We ran r²SCAN on a regular Si-Si bond with added F near the interface of SiO2 on Si0.5Ge0.5(001) strained to Si (within Si0.5Ge0.5, 1.6 Å from interface no. 1) (remark: one site in one model; not checked against measurements) and found that its E_bind(F) referenced to F interstitial 8.4 Å deep in Si0.5Ge0.5, E_F at valence-band maximum of Si0.5Ge0.5, positive for binding is 1.13 eV. We ran GGA-PBEsol on aluminum on Si sites in the tetragonal WSi2(110) / N-terminated TiN(111) coincidence interface (1 solute per 0.71 nm², 4:9 surface unit cell match, twist angle 0.2°, TiN strain 1.2% and 0.4%) (remark: the same calculation in r2SCAN missed its lab check; an idealized interface, with no sites tried inside the TiN; the fracture surfaces are metastable) and found that its Rice-Wang change in work of separation per solute atom, solute on the WSi2 fracture surface (negative if embrittling) is 0.36 eV. We ran harmonic transition-state theory on r²SCAN+rVV10//rev-vdW-DF2 on SiH2I2* dissociation to SiHI2* and H* on CH3CH(CH3)O-precovered (4.4 nm⁻²), Si-terminated C54-TiSi2(111) (in-plane cell area 1.36 nm²) (remark: the same calculation in rev-vdW-DF2 missed its lab check on clean surfaces' barriers; the layer has a lower arrangement that the search missed; the surface itself rearranges; counts from the reactant's rearranged layer; the top may be too high, as its layer is in a higher form than the reactant's; the search may have missed a lower arrangement of the layer) and found that its log₁₀ of the reaction probability per gas-surface collision at 300 °C, without blocking by the layer is -21.3. When an O atom (bonded to 1 In and 2 Ga; 2.33 Å from the defect) at an O vacancy (charge +2; the missing O was bonded to 2 In and 2 Ga; nearest metals Ga at 1.7 Å, Ga at 2.2 Å, In at 2.5 Å, In at 2.9 Å and Ga at 3.1 Å) in amorphous In-Ga oxide (In:Ga = 1:5) is calculated with HSE06 on r²SCAN geometries (remark: such values missed their lab check; a learned potential made the glass; includes a lasting rearrangement of the glass), the ¹⁷O C_Q is 5.85 MHz. When gaseous CuCl(vtms) (name: chloro(vinyltrimethylsilane)copper) is calculated with G0W0@ωB97X-D3(BJ)//ωB97X-D3(BJ) (remark: not checked against measurements), the vertical ionization energy from occupied level 19 (counted from the HOMO, degenerate levels as one) is 22.4 eV, the vertical ionization energy from occupied level 20 (counted from the HOMO, degenerate levels as one) is 22.7 eV, the vertical ionization energy from occupied level 21 (counted from the HOMO, degenerate levels as one) is 23.4 eV and the vertical ionization energy from occupied level 22 (counted from the HOMO, degenerate levels as one) is 25.4 eV. We ran r²SCAN on a Zn atom (bonded to 4 O; 3.70 Å from the defect) at an O vacancy with one H 3.9 Å away (charge -1; as H on metal; the missing O was bonded to 1 In and 3 Zn; the metals nearest to the vacant site are In at 1.7 Å, Zn at 1.8 Å, In at 2.4 Å, In at 2.5 Å and Zn at 3.2 Å) in amorphous In-Zn mixed oxide with a molar In-to-Zn ratio of 1:2 (remark: not checked against measurements; a learned potential made the glass; it may ionize in a larger cell; metals trap two of the electrons, and in HSE06 such forms are almost never as stable as charge +1; includes a lasting rearrangement of the glass; without the cell's charged background, about 0.2 eV higher per unit of positive charge; with the core hole its sign may differ) and found that its Zn 1s binding energy shift in the initial-state approximation, relative to the Zn mean in the pristine film is -0.24 eV and its Zn 1s BE shift (initial state only, same atom, defective minus pristine) is -0.12 eV. We ran rev-vdW-DF2//r²SCAN+rVV10 on the reaction Br(g) → Br(surface) on Rh(100) slab, initially bare, with Br surface coverage of 3.5 atoms per square nanometre (surface area of 1.15 nm² per cell) (remark: r2SCAN+rVV10 missed its lab check) and found that its avg. reaction energy, zero to current coverage is -3.66 eV. We ran r²SCAN+rVV10 on the reaction O-AlMe(OH)* + H2O → O-Al(OH)2* + CH4 (co-reactant's ligand exchange; following O-H* + AlMe3 → O-AlMe2* + CH4 and then O-AlMe2* + H2O → O-AlMe(OH)* + CH4; the grafted Al is bonded to one O and one OH of the surface) on (101) face of α-cristobalite (SiO2) bearing 4.9 single silanols (≡Si–OH) per square nanometre (in-plane supercell area of 1.63 nm²) and found that its TS bond length of the new Al-O bond is 1.83 Å, its TS bond length of the new H-O bond is 1.50 Å, its TS bond length of the new H-C bond is 1.35 Å, its transition-state O-H bond length, shorter of the two bonds broken is 1.04 Å, its transition-state O-H bond length, longer of the two bonds broken is 1.30 Å and its TS bond length of the scissile Al-C bond is 2.05 Å.